Calculated properties

Compound, Space group, Method, Valence spin splitting [meV], Valence spin splitting coefficient α [eV Å], Conduction spin splitting [meV], Conduction spin splitting coefficient α [eV Å]
barium indium niobium oxide (BaInNbO5), "C2/c, monoclinic", r2SCAN + spin-orbit coupling, 0.00, 0.00, 0.00, 0.00
C8H6N4, "P-1, triclinic", r2SCAN + spin-orbit coupling, 0.00, 0.00, 0.00, 0.00